First-principles data

Formula; Space group; Method; Result
santite (KB5O6(OH)4·2H2O); -; HSE06; calculated band gap 7.57 eV
Sr3In2Ge2; Immm; r2SCAN; "absorption of a small sphere in water (400 to 700 nm) 12 μm²/μm³; absorption of a small sphere in water (700 to 1350 nm) 5.3 μm²/μm³"
Np2MnIr3; R-3m; r2SCAN; "interband ε2 (0.5 eV) 64; interband ε2 (0.75 eV) 43; interband ε2 (1 eV) 45; interband ε2 (1.25 eV) 43; interband ε2 (1.5 eV) 40; interband ε2 (2 eV) 29"
Cu2Te3; C2/m; r2SCAN+rVV10; "unscreened plasma energy of free electrons 4.06 eV; least unscreened plasma energy over polarisations 3.23 eV; plasmonic quality −ε1/ε2 at 633 nm 0.87; sunlight absorbed by an opaque piece 36 %; daylight through a 10 nm film 32 %; mean interband ε2 from 800 to 2500 nm 57"
BaOsGa3; Pm-3m; r2SCAN; "permittivity at 633 nm (ε1) 14; permittivity at 633 nm (ε2) 7.0"
Ce2Fe17C3; R-3m; r2SCAN; "mean Bader charge (Ce) 1.59 e; mean Bader charge (Fe) 0.06 e; mean Bader charge (C) -1.40 e"
ScAg4Zn5; P4/mmm; r2SCAN; "shear modulus 33.2 GPa; Young's modulus 89.7 GPa; Poisson ratio 0.35; density 8.30 g/cm³; hydrostatic bulk modulus 100 GPa; universal anisotropy index 4.0"
MgZr3Co4; R-3m; r2SCAN; formation energy -0.24 eV/atom
ScPt4Al3; R-3m; r2SCAN; "mean Bader basin volume (Sc) 10.5 Å³; mean Bader basin volume (Pt) 24.7 Å³; mean Bader basin volume (Al) 5.3 Å³"
ScHfPd4Ga2; P-6m2; r2SCAN; formation energy -0.81 eV/atom
Rb2AlNp3O12; C2/m; r2SCAN+U; "mean Bader charge (Rb) 0.92 e; mean Bader charge (Al) 2.60 e; mean Bader charge (Np) 2.91 e; mean Bader charge (O) -1.10 e"
Ta3Nb3Rh2; R32; r2SCAN; "unscreened plasma energy of free electrons 3.72 eV; lowest plasmon 22.53 eV; plasmonic quality −ε1/ε2 at 633 nm 0.13; sunlight absorbed by an opaque piece 33 %; daylight through a 10 nm film 10 %; width of hyperbolic range 0.00 eV"